Computed values

We ran PBE0-D3(BJ)//ωB97X-D3(BJ) on the gas-phase dissociative ionization e⁻ + BH2(OEt) → BH2⁺ + OEt + 2 e⁻ (remark: not checked against measurements; a structure keeps a stray imaginary mode) and found that its thermochemical reaction threshold ΔE(0 K) is 14.20 eV.
We ran DLPNO-CCSD(T)/CBS//B3LYP-D4 plus ωB97M-V/SMD solvation on the solution reaction H2O2 + Sn(OH)3(OGa(OH)2(H2O)) → Sn(OH)3(OOH) + Ga(OH)3(H2O) (solvent: water) (purely implicit solvation in pure water, undissociated molecules at 1 M) (remark: checked against only a few measurements) and found that its ΔG at 25 °C is 19.5 kJ mol⁻¹.
We ran r2SCAN+rVV10 on N2H4 adsorbate on a substrate-free MoS2 monolayer (molecular adsorption, coverage 0.72 nm⁻²) and found that its smallest interatomic distance between non-bonded adsorbate N and surface S atoms is 3.22 angstrom, its largest change in d(N–N) from the free to the adsorbed molecule is -0.004 angstrom and its largest change in d(N–H) from the free to the adsorbed molecule is 0.003 angstrom.
When NiTaP in Pnma (crystal structure from r2SCAN, cell edges b, a, c in order of increasing length) is calculated with HSE06 + Boltzmann transport with a constant mean free path (remark: the same calculation in r2SCAN missed its lab check), the ordinary low-field Hall coefficient R_H for B ∥ a at 295 K (negative for electrons) is 25.9 ×10⁻¹⁰ m³/C, the ordinary Hall coefficient for B ∥ b and ω_cτ ≪ 1 at 295 K (R_H < 0 for electrons) is 43.5 ×10⁻¹⁰ m³/C, the 295 K low-field ordinary Hall coefficient (B along c, electrons negative, holes positive) is -18.6 ×10⁻¹⁰ m³/C and the low-field ordinary Hall constant at 295 K, averaged over field directions (positive if hole-like) is 17.0 ×10⁻¹⁰ m³/C.
When a Si dangling bond (backed by three Si) near the interface of Si2N2O on Si(001) (1.0 Å into the Si from interface 2, total charge 0, reaction: Si• + HF → Si-F + H) is calculated with HISS (remark: one path at one site in one model; a route with other bond changes is lower; the released atom ends up bonded, not free; an end point may not be fully relaxed; not checked against measurements), the E_TS relative to neutral DB + HF(g) is 1.67 eV.
We ran HSE06 (relaxed in HSE06) on self-trapped holes (a peroxide at charge +2) in amorphous Ga2O3 (on atoms within a few Å of an O site at the top of the valence band, originally bonded to Ga at 1.84 Å, Ga at 1.90 Å) (remark: a learned potential made the glass; not checked against measurements, and a related check on crystals missed; one site in one model; includes a lasting rearrangement of the glass) and found that its (2+/0) defect level below the bottom of the conduction band is 2.43 eV, its (2+/1+) defect level below the bottom of the conduction band is 2.37 eV, its (1+/0) defect level below the bottom of the conduction band is 2.50 eV, its (2+/0) defect level above the top of the valence band is 1.02 eV, its (2+/1+) defect level above the top of the valence band is 1.09 eV and its (1+/0) defect level above the top of the valence band is 0.96 eV.
We ran RPBE on r2SCAN+rVV10 geometries on one Ag atom on free-standing monolayer 1H-MoS2 with two neighbouring S vacancies in the upper face (remark: the same calculation in r2SCAN+rVV10 missed its lab check) and found that its E_ads at the most favorable site, referenced to the isolated atom, positive for binding is 1.57 eV, its E_TS − E_free atom for penetration through the sheet is 3.91 eV, its energy relative to an adatom on the pristine sheet at its deepest site is -1.41 eV and its energy at the through-sheet saddle point with respect to an adatom on the defect-free sheet is 4.07 eV.
We ran a collision-limit estimate on r2SCAN-D4//PBE0-D3(BJ) on the gas-phase reaction B(GeH3)Cl2 → BCl2 + GeH3 (remark: not checked against measurements) and found that its upper-limit estimate of log10(k_∞ / s⁻¹) at T = 200 °C is -16.7, its upper-limit estimate of log10(k_∞ / s⁻¹) at T = 300 °C is -10.8 and its upper-limit estimate of log10(k_∞ / s⁻¹) at T = 400 °C is -6.6.
When the decomposition of chemisorbed or physisorbed Ti(NH3)F to surface-bound Ti(NH2)F and H on N/Ti-terminated TiN(100) is calculated with rev-vdW-DF2 (remark: this method puts whole depositions too far uphill), the energy change of the surface reaction, each species adsorbed on its own is -0.80 eV.
When the C_Si-N_i complex in Si (charge -1, Cs symmetry, local vibrational mode: the highest of 5, an asymmetric Si-N-Si stretch) is calculated with PBEsol at r2SCAN's lattice, the harmonic frequency calculated in the 64-atom host supercell with one k-point is 1203 cm^-1.
When the reaction CH3CH(CH3)CH3* → CH3CH(CH2)CH3* + H* on Al-terminated θ-CuAl2(001) is calculated with harmonic transition-state theory on RPBE//rev-vdW-DF2 (remark: the reactant is unbound in this method, so this means little), the log10 of the forward rate coefficient in s⁻¹ at 200 °C is -3.9, the log10 of the forward rate coefficient in s⁻¹ at 300 °C is -1.1 and the log10 of the forward rate coefficient in s⁻¹ at 400 °C is 0.9.
We ran r²SCAN on a Zn atom (bonded to 3 O and 1 H; to 5 O without the defect; 1.69 Å from the defect) at an O vacancy holding one H (charge -1; as H on metal; the missing O was bonded to 1 Ga and 3 Zn; nearest metals Zn at 2.0 Å, Ga at 2.2 Å, Zn at 2.5 Å, Zn at 2.5 Å and Zn at 2.7 Å) in InGaZnO4 in a low-density amorphous state at 5.53 g/cm³ (remark: not checked against measurements; a learned potential made the glass; it may ionize in a larger cell; metals trap two of the electrons, and in HSE06 such forms are almost never as stable as charge +1; without the cell's charged background, about 0.2 eV higher per unit of positive charge; with the core hole its sign may differ) and found that its initial-state Zn 1s core-level shift (CLS) from the mean Zn binding energy in the defect-free film is 0.59 eV and its initial-state Zn 1s core-level shift (CLS) from the same atom's binding energy in the pristine structure is 0.45 eV.
We ran DD-PBE0 on (O2)_i in a-InZnO (In:Zn = 2:1) (at a site beside a void where it rests at charge 0 as a triplet O2 molecule, with O bonded to Zn at 2.18 Å, In at 2.62 Å, and O bonded to In at 2.59 Å, Fermi level at the conduction band minimum, against O2 gas) (remark: a learned potential made the glass; not checked against measurements, and a related check on crystals missed; without dispersion; one site in one model; includes a lasting rearrangement of the glass) and found that its formation energy of the defect in the -1 charge state is 0.85 eV.
We ran one-shot HSE06 on r2SCAN+rVV10 orbitals and geometries on an unsupported 8-cation-layer HfO2 (-101) slab cleaved from the monoclinic P21/c phase (35 Å² surface cell with 1 O chemisorbed on each side of the slab in a peroxide configuration) (remark: not checked against measurements; the k-mesh can miss a band edge) and found that its ionization energy averaged over both surfaces is 8.19 eV, its depth of the conduction band minimum below the vacuum level, averaged over both faces is 3.21 eV and its computed energy band gap (counting any surface states) is 4.99 eV.
We ran r2SCAN ΔSCF on r2SCAN+rVV10 geometries on a C atom (in C2F3O2; bonded to 2 O and C) of the adsorbed product of the step OH* + CF3COOH → O2CCF3* + H2O on hydroxylated wurtzite ZnO(0001), with 5.6 bridging OH per nm² (coverage 0.92 per nm²) (remark: not checked against measurements; the slab has an unscreened polarization field; the product may have lower forms) and found that its initial-state contribution to the C 1s core-level shift relative to C bonded to 2 O and C in gas-phase CF3COOH is -1.95 eV.
When an unsupported (110) film with a thickness of 0.68 nm, made of Ir in Fm-3m (5 atomic planes, ordered array of 9.5 Cl adatoms per nm² on the upper surface) is calculated with RPBE on rescaled r2SCAN geometries (remark: functionals differ widely on its moments), the N(E_F) per atom of the conductor is 1.64 states/(eV atom).